DFT results

Q: What does PBEsol+D3 give for BiGaSn2In4 (space group No. 115) (remark: doubtful: it includes the strain energy of another functional's geometry)?
A: The energy of mixing from In6GaBi and Sn6GaBi in the P4/mmm structure is 0.041 meV/atom.

Q: What does PBEsol+D3 give for BiGaSn5In (space group No. 123) (remark: doubtful: it includes the strain energy of another functional's geometry)?
A: The energy of mixing from In6GaBi and Sn6GaBi in the P4/mmm structure is 1.807 meV/atom.